Calculated properties

1. (0001)-oriented Co2Fe7 surface [P-3m1], d_slab = 21.8 Å: DFT-LDA (remark: doubtful: it includes the strain energy of another functional's geometry) surface energy γ 3.37 J/m2
2. V2AlC MAX phase [P63/mmc], Ta substituting for V, 1 in 16: HSE06 hybrid DFT substitution energy E_sub 0.29 eV
3. HgS2TeZn2 [P3m1], neutral antisite S on the Te sublattice (STe), 24 atoms per supercell, pure elements as reference: r2SCAN meta-GGA E_form -0.84 eV
4. 2H-NbS2, Ce on the Nb site (CeNb), 25% Ce doping: r²SCAN+rVV10+SOC electronic density of states near the Fermi level (within about 0.4 eV) 0.626 states/eV per atom
5. (110)-oriented AlPdRhZn surface [P4mm], d_slab = 6.4 Å: BLYP E_vac − EF 4.16 eV
6. Ag2Au8Cr [P-1]: PBEsol+DMFT (remark: not the ground state) max. long-lived d moment (PM state) 4.409 Bohr magnetons, maximum short-time (τ = 0) d-shell moment 4.481 Bohr magnetons
7. (100)-oriented HN2P surface [P212121], d_slab = 9.3 Å: GGA-PBEsol vertical distance between the film's topmost and bottommost nuclei 8.495 angstrom, smallest interatomic separation 1.031 angstrom
8. CdMgO3Zn [C2/m], neutral antisite Cd on the Zn sublattice (CdZn), 36 atoms per supercell, pure elements as reference: PET-OMat-S (machine-learned potential) E_form 0.95 eV
9. (11-20)-oriented BiCsSTe surface [R3m], d_slab = 13.0 Å: sX-LDA computed min. direct gap 2.006 eV
10. (110)-oriented PdPtScZr surface [F-43m], d_slab = 9.3 Å: GGA-PBEsol computed energy band gap 0.00 eV
11. (010)-oriented Nb2Te3 surface [C2/m], d_slab = 7.3 Å: r2SCAN meta-GGA E_vac − EF 4.64 eV
12. (110)-oriented AgCuInY surface [F-43m], d_slab = 4.8 Å: GGA-PBEsol electronic density of states near the Fermi level (within about 0.2 eV) 0.563 states/eV per atom